DFT results

| crystal | case | theory | remark | result |
|---|---|---|---|---|
| α-cristobalite SiO2(101) with 4.9 Q³ silanols/nm² | C atom (in C2H6AlO3; bonded to 3 H and Al) of the adsorbed product of the step O-AlMe2* + O3 → O-AlMe(CH2-OOOH)* (earlier: AlMe3 monomer binds at O-H and loses Me as CH4), areal coverage of 0.61 per square nanometer | HSE06 ΔSCF on r2SCAN+rVV10 geometries | its lab check passed, but had no case like this; the product may have lower forms | C 1s BE (vs. E_vac of the adsorbate-free surface, one-point calibration to experiment) 289.41 eV |
| bare Mo(110) surface | C atom (in C10H14CuO4; bonded to 3 H and C, and to Mo of the surface) of the adsorbed product of the step Cu(acac)2 → Cu(acac)* + acac*, areal coverage of 0.89 per square nanometer | RPBE ΔSCF on r2SCAN+rVV10 geometries | its lab check passed, but had no case like this; the product may have lower forms | BE(C 1s) relative to the Fermi edge with single-line experimental calibration 285.03 eV |
| (0001) face of ruthenium with 25% of its hcp hollows filled by oxygen in a 2×2 superstructure | C atom (bonded to 2 H, N and C; C-N 1.41 Å, C-C 1.52 Å) of intact adsorbed trimethyl(pyrrolidino)silane, areal coverage of 0.99 per square nanometer | r2SCAN ΔSCF on r2SCAN+rVV10 geometries | its lab check passed, but had no case like this | BE(C 1s) relative to the Fermi edge with single-line experimental calibration 285.12 eV |
| Si(100)-2×1 surface saturated with H–Si–Si–OH dimers, all oriented the same way within a row | C atom (in C2H4O; bonded to 3 H and C) of reacted MeCHO (inserted into a surface Si-Si bond), areal coverage of 0.85 per square nanometer | PBEsol ΔSCF on r2SCAN+rVV10 geometries | other products may be lower | C 1s BE (vs. E_vac of the adsorbate-free surface, one-point calibration to experiment) 289.34 eV |
| OH-terminated m-HfO2(-111) (terminal OH: 2.3 nm⁻², bridging OH: 2.3 nm⁻²) | C atom (bonded to 3 H and S) of intact adsorbed MeSH, areal coverage of 0.76 per square nanometer | r2SCAN ΔSCF on r2SCAN+rVV10 geometries | its lab check passed, but had no case like this | C 1s BE (vs. E_vac of the adsorbate-free surface, one-point calibration to experiment) 290.47 eV |